DFT results

Task: estimate the PBEsol result for Na2LaLuO4 in I-4m2, No. 119 (remark: doubtful: it includes the strain energy of another functional's geometry).
Answer: mixing energy relative to NaLaO2 and NaLuO2 in the I41/amd structure 20.16 meV per atom